ZnSe$_{2}$O$_{5}$(110) (Pbcn, No. 60), terminated by O over Zn by r²SCAN → directionally averaged tensile surface stress 0.6 N/m